- hexagonal RaIrNiSe6 [P-6m2]: r²SCAN (remark: doubtful: the cell's symmetry or starting geometry may have kept it from a lower structure) V/N 26.8 Å³/atom
- Sb3AsS6 [P21/m]: HSE06+D3(BJ) calculated minimum direct band gap 0.901 eV
- monoclinic AlNbO4, under +4.5% shear between [100] and [010]: DD-RSH-CAM calculated E_g 6.78 eV
- monoclinic In4Pd6SnPb [C2/m]: PET-OMat-S (machine-learned potential) modulus of rigidity (Hill average) 18.88 GPa, isotropic Young's modulus in the Voigt–Reuss–Hill (VRH) scheme 53.07 GPa, VRH Poisson's ratio 0.406, longitudinal acoustic velocity (polycrystalline average) 3.377 km s⁻¹, polycrystalline transverse sound velocity 1.345 km s⁻¹, Debye temperature derived from elastic moduli 170.4 K